Calculated properties

Q: What does r²SCAN+U shifted to the HSE06 gap give for CaNi(CO3)2 in R-3?
A: The optical absorption edge at 1 μm⁻¹ (direct transitions only) is 5.71 eV, the calculated E_onset − E_g is 0.45 eV, the optical absorption edge at 10 μm⁻¹ (direct transitions only) is 5.87 eV, the direct-transition absorption coefficient α(589 nm) is 0.00 per μm and the ideal PCE at 0.5 μm absorber thickness (direct transitions only) is 0.0 %.

Task: estimate the r²SCAN+U shifted to the HSE06 gap result for the magnesium zinc vanadium oxide MgZnV2O6 in Cm.
Answer: optical absorption edge at 1 μm⁻¹ (direct transitions only) 3.34 eV, calculated E_onset − E_g 0.16 eV, optical absorption edge at 10 μm⁻¹ (direct transitions only) 4.05 eV, direct-transition absorption coefficient α(589 nm) 0.00 per μm and ideal PCE at 0.5 μm absorber thickness (direct transitions only) 1.8 %

Q: What does r²SCAN shifted to the HSE06 gap give for Sc2Te2S2O13 in P-1?
A: The optical absorption edge at 1 μm⁻¹ (direct transitions only) is 5.29 eV, the calculated E_onset − E_g is 0.11 eV, the optical absorption edge at 10 μm⁻¹ (direct transitions only) is 5.61 eV, the direct-transition absorption coefficient α(589 nm) is 0.00 per μm and the ideal PCE at 0.5 μm absorber thickness (direct transitions only) is 0.0 %.

Task: estimate the r²SCAN+U+rVV10 shifted to the HSE06 gap result for the potassium silver manganese bromide K2AgMnBr5 in Cmc21.
Answer: optical absorption edge at 1 μm⁻¹ (direct transitions only) 4.27 eV, calculated E_onset − E_g 0.29 eV, optical absorption edge at 10 μm⁻¹ (direct transitions only) 4.95 eV, direct-transition absorption coefficient α(589 nm) 0.00 per μm and ideal PCE at 0.5 μm absorber thickness (direct transitions only) 0.0 %